Calculated properties

hybrid DFT (HSE06) predicts that Zn2YGe (space group No. 123) has a calculated band gap of 0.00 eV. DFT (PBEsol) predicts that Li4MgP2 (space group No. 136) (remark: doubtful: two programs disagree under PBEsol) has a calculated direct gap Eg,dir of 0.473 eV.